With r²SCAN+rVV10//rev-vdW-DF2, we obtain for Al(CH3)2ClI/θ-CuAl2(001) (Al-terminated) (remark: the same calculation in rev-vdW-DF2 missed its lab check) a reaction energy of formation from solid aluminum and the gases CH4, HCl, HI and H2 of -2.82 eV. With RPBE//rev-vdW-DF2, we obtain for CH3C on the Al/Sc-terminated (111) surface of Al3Sc (remark: the same calculation in rev-vdW-DF2 missed its lab check) a formation energy (reference species: CH4(g), H2(g)) of 2.70 eV. With B2GP-PLYP-D3(BJ)//ωB97X-D3(BJ), we obtain for the gas-phase dissociative ionization e⁻ + Rh(Me-amd)(CO)2 → Rh(Me-amd)(CO) + CO⁺ + 2 e⁻ (Me-amd: N,N'-dimethylacetamidinato) (remark: not checked against measurements) a thermodynamic threshold energy at 0 K of 16.41 eV. With PBEsol ΔSCF on r²SCAN geometries, we obtain for Ge on Si's site next to O on C's site in 4H-SiC (P63mc) (4H polytype, charge 0, on the Si site with 4 C at 1.89 to 1.90 Å and the C site with 4 Si at 1.89 Å, atom: Ge with 3 C at 1.96 to 2.07 Å and 1 O at 2.45 Å, part of the defect) (remark: such values missed their lab check) a ΔEB(Ge 2p) relative to Ge_Si (q = 0) of -0.57 eV. Calculations on the reaction C6H6N* + H2O → aniline + OH* at a full inhibitor layer of aniline (bound by aniline + OH* → C6H6N* + H2O; 3.9 per nm²) on amorphous Ta2O5 surface with an OH density of 4.7 nm⁻² (1.27 nm² supercell, gas pressure 10 Pa) with transition-state theory on ωB97M-V//r²SCAN+rVV10 (remark: r2SCAN+rVV10 missed its lab check on layers' densities and losses; one patch of a glass that a learned potential made; the loss may only thin the layer; the slab has a lower form) yield a log10 of the net rate per site in s⁻¹ at 150 °C, ignoring competing reactions of 1.0, a log10 of the net rate per site in s⁻¹ at 250 °C, ignoring competing reactions of 3.1, a log10 of the net rate per site in s⁻¹ at 350 °C, ignoring competing reactions of 2.8 and a log10 of the net rate per site in s⁻¹ at 450 °C, ignoring competing reactions of 2.5. Calculations on an In atom (neighbours O at 2.02, 2.06, 2.06 and 2.11 Å; nearest metal Zn at 3.26 Å; 4.72 Å from the defect) at an O vacancy holding one H (charge 0; as H on metal; the missing O was bonded to 2 In and 1 Ga; nearest metals Ga at 1.8 Å, In at 2.2 Å, In at 2.4 Å, Ga at 3.3 Å and Zn at 3.3 Å) in amorphous InGaZnO4 of low density (4.75 g/cm³) with HSE06 on r²SCAN geometries (remark: a learned potential made the glass; it may ionize in a larger cell; this form is never the stable one in HSE06) yield a s-orbital spin population in the atom's PAW sphere of 0.008 electrons, a p spin population ρp inside the atom's PAW sphere of 0.003 electrons and a l = 2 spin population in the atom's PAW augmentation sphere of 0.001 electrons. Calculations on the gas-phase reaction GeMe3(CH2tBu) → GeMe3 + CH2tBu with PBE0-D3(BJ) yield a Ge-L bond length in the reactant (L = leaving ligand, bound through C) of 1.969 angstrom, a total Wiberg-Mayer bond order to the dissociating ligand of 0.89, a relaxed force constant of the bond that breaks of 239 N/m, a Bader charge of the leaving ligand in the reactant of -0.38 e and an electronic dissociation energy to frozen fragments of 362 kJ/mol. With r²SCAN+rVV10, we obtain for a free-standing (011) film of 8 cation layers cut from monoclinic (P21/c) Hf0.5Zr0.5O2 (Hf and Zr in alternate planes, with 1 × (O replaced by NH) on each face per 38 Å² cell) (remark: not checked against measurements; sensitive to the arrangement of H) an effective coordination number CN_eff for cation plane 7, starting from the termination with the higher vacuum level of 6.3 and an effective coordination number CN_eff for cation plane 8, starting from the termination with the higher vacuum level of 5.2. With scalar-relativistic r²SCAN, we obtain for the isolated neutral As–Sn diatomic system (lowest electronic state found, classical scattering, repulsive part of the potential, vs. center-of-mass energy) (remark: not checked against measurements) a momentum-transfer cross section at 100 eV of 4.63 Å², a momentum-transfer cross section at 300 eV of 2.98 Å², a momentum-transfer cross section at 1000 eV of 1.68 Å² and a momentum-transfer cross section at 3000 eV of 0.874 Å². Calculations on a free-standing (011) slab of polar orthorhombic (Pca21) HfO2 with 8 cation layers (bulk P along [001], 2 surface oxygen per face per 37 Å² cell replaced, each by 2 fluorine atoms) with one-shot HSE06 on r²SCAN+rVV10 orbitals and geometries (remark: not checked against measurements) yield a bulk energy of the parent phase with respect to monoclinic P21/c bulk of 71.9 meV per cation. Calculations on a zinc dopant on a silicon site in hafnon (hafnium(IV) silicate) (best-case growth conditions for incorporation, μ_Zn = -2.18 eV and μ_Si = -7.1 eV with the elemental standard states as zero) with r²SCAN with HSE06 band edges (remark: not checked against measurements) yield a charge-state -2 formation energy (EF at the VB maximum) of 8.18 eV and a midgap formation energy of 0.94 eV. With RPBE//r²SCAN+rVV10, we obtain for the reaction AlBr* + 2 F* → Al vacancy + AlF2Br(g) at a top Al atom (originally bonded to 5 F) on amorphous AlF3 (a-AlF3) (surface unit cell of 1.39 nm²) (remark: not checked against measurements; one site of one small amorphous model) a desorption energy (E_des) of the etch product of 2.25 eV. Calculations on the isolated neutral F–Tc diatomic system (lowest electronic state found, positive when Tc carries the partial positive charge) with scalar-relativistic r²SCAN yield a dipole moment at a separation of 1.1 Å of -3.19 D, a dipole moment at a separation of 1.2 Å of -2.37 D, a dipole moment at a separation of 1.3 Å of -1.73 D, a dipole moment at a separation of 1.4 Å of -0.72 D, a dipole moment at a separation of 1.5 Å of 0.24 D and a dipole moment at a separation of 1.6 Å of 1.15 D. Calculations on a cobalt interstitial defect in alpha-aluminum(III) oxide (R-3c) (total magnetic moment 0 μB for q = +3 and 1 μB for q = +2, metastable configuration at q = +2) with DFT-r2SCAN (remark: such values missed their lab check) yield a Franck–Condon shift dFC in charge state +3, from the geometry of charge state +2 of 1.40 eV, a Huang–Rhys factor S for relaxation in charge state +3 from the geometry of charge state +2 of 18, an effective phonon energy at charge +3, +3/+2 configuration coordinate of 72 meV, a Franck–Condon shift dFC in charge state +2, from the geometry of charge state +3 of 1.49 eV, a Huang–Rhys factor S for relaxation in charge state +2 from the geometry of charge state +3 of 19 and an effective phonon energy at charge +2, +3/+2 configuration coordinate of 71 meV. Calculations on an O atom (bonded to 2 In and 2 Zn; 1.71 Å from the defect) at an O vacancy holding two H (charge +2; as one H on metal and a hydroxyl; the missing O was bonded to 4 In; nearest metals In at 2.0 Å, In at 2.1 Å, In at 2.4 Å, In at 2.6 Å and In at 3.5 Å) in amorphous In-Zn oxide (In:Zn = 1:1) with LAK on r²SCAN geometries (remark: such values missed their lab check; a learned potential made the glass) yield a NQCC C_Q for ¹⁷O of -2.78 MHz. Calculations on Ba-doped tetragonal (P42/nmc) HfO2 with Ba on 6.25% of cation sites and compensating vacancies on 3.12% of O sites (in-plane lattice fixed to the polar phase's (001) plane at 0% biaxial strain, most stable orientation of this phase, one Hf30Ba2O62 special quasirandom structure) with r²SCAN+rVV10 (remark: the tetragonal cell is distorted, and is tetragonal only on average) yield a mean atomic charge of Ba from Bader analysis of 1.54 e, a mean atomic charge of Hf from Bader analysis of 2.72 e and a mean atomic charge of O from Bader analysis of -1.37 e. With r²SCAN+rVV10//rev-vdW-DF2, we obtain for the reaction MoO2(acac)2(g) + 2 SiH4(g) → Mo(s) + 2 Hacac(g) + 2 SiO(g) + 3 H2(g) (Hacac: acetylacetone (enol), acac: acetylacetonate) (remark: this method missed its lab check, putting depositions too far uphill) a reaction energy (electronic) of 3.78 eV, a Gibbs free energy of reaction at 200 °C and 1 bar partial pressure of each gas of 0.99 eV, a Gibbs free energy of reaction at 300 °C and 1 bar partial pressure of each gas of 0.43 eV and a Gibbs free energy of reaction at 400 °C and 1 bar partial pressure of each gas of -0.13 eV. With r²SCAN+rVV10, we obtain for a single Ru adatom on one pseudomorphic layer of Mo grown on W(110) (remark: not checked against measurements; the added element's arrangement is assumed) a hopping diffusion barrier E_hop along the lowest-barrier direction of 0.741 eV. With harmonic transition-state theory on RPBE//rev-vdW-DF2, we obtain for NbBr5(ads) → NbBr4(ads) + Br(ads) on Si-terminated NbSi2(10-12) (remark: it probably has a faster way to split) a log10(kf/s⁻¹) at 200 °C of 11.5, a log10(kf/s⁻¹) at 300 °C of 11.7, a log10(kf/s⁻¹) at 400 °C of 11.8, a log10(k_rev/s⁻¹) at 300 °C, per site at unit coverages of 2.4 and a reactive sticking coefficient at 300 °C (log10) of 0.0. With ωB97M-V//ωB97X-D3(BJ), we obtain for gaseous MnBr(CO)4 (name: bromotetracarbonylmanganese) (remark: not checked against measurements; the double hybrid and the other functionals disagree) a VIE of 8.84 eV. Calculations on the dissociation of SbO2Cl into SbO2 and Cl in the gas phase with PBE0-D3(BJ)//ωB97X-D3(BJ) (remark: not checked against measurements) yield a bond dissociation energy (BDE) at 0 K of 2.49 eV. Calculations on the isolated neutral Tc–Lu diatomic system (lowest-energy state found, with respect to the isolated atoms) with scalar-relativistic Hartree-Fock (remark: not checked against measurements) yield an interaction energy at a separation of 1.4 Å of 32.43 eV, an interaction energy at a separation of 1.5 Å of 21.04 eV, an interaction energy at a separation of 1.6 Å of 13.55 eV, an interaction energy at a separation of 1.8 Å of 6.055 eV and an interaction energy at a separation of 2 Å of 2.666 eV. With CCSD(T)//ωB97X-D3(BJ), we obtain for electron ionization of gaseous SnH2(C2H4) with neutral loss of SnH2 to leave C2H4⁺ and 2 free electrons (remark: not checked against measurements) a thermodynamic threshold energy at 0 K of 10.97 eV. Calculations on random substitution of copper by silicon in copper (Cu) (Fm-3m) (c = 2.9/100 per lattice site) with r²SCAN on PBEsol geometries yield an approximate relative contribution of copper to the PDOS at EF of 98 % and an approximate relative contribution of silicon to the PDOS at EF of 2 %.